Simulation summary

SnHfO<sub>4</sub> (P-42<sub>1</sub>m), uniaxial [110] strain of +1.5% by HSE06@PBE => calculated band gap 4.34 eV
HfVO<sub>4</sub> (P2<sub>1</sub>), without spin polarization by PBEsol => energy relative to the ferromagnetic start 148.4 meV per V atom
NiTiSb (F-43m) by PBEsol (remark: without LO-TO splitting) => top optical phonon 228 cm-1
InAlPAs (Pmm2), uniaxial [100] strain of -2% by HSE06 => calculated smallest direct gap 1.707 eV
o-terbium manganite by PBE+U => energy of formation -3.04 eV/atom
Ti2CN (P4/mmm), -1% uniaxial strain along [100] by PBEsol => volume 9.5 Å³/atom
InAlN2 (P3m1) by PBE => volume 13.3 Å³/atom
Hg<sub>5</sub>Se<sub>4</sub>Te (I-4m2), uniaxial [001] strain of +2% by r2SCAN+D4 => volume 30.4 Å³/atom